DFT results

V8O (space group No. 136) was studied in r2SCAN, where its volumetric mass density equals 6.31 g/cm^3, its energy above the convex hull of competing phases equals -31 meV atom⁻¹, its crystal binding energy relative to isolated atoms equals 5.01 eV atom⁻¹ and its DOS(EF) equals 0.80 per eV per atom. Within r2SCAN, Nb3ScO6 (space group No. 182) is found to have a volumetric mass density of 5.87 g/cm^3, an energy above the convex hull of competing phases of -42 meV atom⁻¹ and a crystal binding energy relative to isolated atoms of 6.98 eV atom⁻¹. Sn3Ga4Os8Ge6 (space group No. 15) was studied in r2SCAN, where its volumetric mass density equals 12.88 g/cm^3, its energy above the convex hull of competing phases equals 82 meV atom⁻¹ and its crystal binding energy relative to isolated atoms equals 5.23 eV atom⁻¹. Within r2SCAN, Zn3TeS2 (space group No. 9) is found to have a volumetric mass density of 4.82 g/cm^3, an energy above the convex hull of competing phases of 42 meV atom⁻¹ and a crystal binding energy relative to isolated atoms of 2.90 eV atom⁻¹.